Calculated properties

HSE06 predicts that Ga replacing Cd in orthorhombic Cs2CdS2 (Ibam, #72) (site fraction 1/6) has a calculated widest gap near the Fermi level of 2.449 eV, a calculated gap between filled and empty levels of 0.492 eV, a net spin moment of the cell of 1 μB and a largest spin moment on one atom of 0.240 μB.
HISS gives orthorhombic Ta2O5 (Cmmm, #65) a calculated widest gap near the Fermi level of 4.460 eV and a calculated gap between filled and empty levels of 4.460 eV. When Ta2O5 (phase not stated) is measured, the band gap is 4.0 eV (approximate).
AK13 gives In replacing Cd (site 3 of 6) in trigonal Cd6S2Se3Te (P3m1, #156) (site fraction 1/24) a calculated widest gap near the Fermi level of 1.020 eV and a calculated gap between filled and empty levels of 0.000 eV.
r2SCAN+rVV10 predicts that a 2D sheet of ordered In0.5Ga0.5Te has a calculated widest gap near the Fermi level of 1.665 eV and a calculated gap between filled and empty levels of 1.665 eV.
DSH predicts that a neutral vacant Al site (site 2 of 4) in trigonal InAl2P3 (P3m1, #156) (48-atom simulation cell) (remark: doubtful: the moment doesn't fit the electron count, so bands are partly filled on this k-mesh) has a calculated widest gap near the Fermi level of 0.545 eV, a calculated gap between filled and empty levels of 0.000 eV, a net spin moment of the cell of 2 μB and a largest spin moment on one atom of 0.244 μB.
PBEsol gives Cd replacing Zn in ZnTe (3.7% Cd doping) a calculated widest gap near the Fermi level of 1.193 eV and a calculated gap between filled and empty levels of 1.193 eV. Experiment gives undoped ZnTe (zincblende, F-43m) a band gap of 2.3 eV.
DD-RSH-CAM gives Ag replacing Zn in zincblende ZnS (F-43m, #216) (site fraction 1/27) a calculated widest gap near the Fermi level of 2.826 eV and a largest spin moment on one atom of 0.165 μB. In the lab, undoped ZnS (β, F-43m) shows a band gap of 3.6 eV (0 K).
LDA gives P substituting for As (site 1 of 7) in InAl7As7Sb (Cm) (1 in 21) a calculated widest gap near the Fermi level of 1.079 eV and a calculated gap between filled and empty levels of 1.079 eV.
PBEsol predicts that a neutral H vacancy (site 3 of 3) in RbKCaH4 (I4mm) (35-atom cell) has a calculated widest gap near the Fermi level of 2.229 eV and a calculated gap between filled and empty levels of 0.720 eV.
r2SCAN predicts that monoclinic ordered WS0.75Se1.25 (Pm, #6) has a calculated widest gap near the Fermi level of 1.058 eV and a calculated gap between filled and empty levels of 1.058 eV.
r2SCAN+SOC gives a neutral Cu vacancy (site 1 of 2) in Cu2HgBr3I (P1) (35-atom cell) a calculated widest gap near the Fermi level of 0.761 eV and a calculated gap between filled and empty levels of 0.000 eV.
HSE06 gives O substituting for N (next to 2 Mg and 2 Ta) in MgTa2N4 (Cmcm) (1 in 24) a calculated widest gap near the Fermi level of 0.929 eV and a calculated gap between filled and empty levels of 0.000 eV.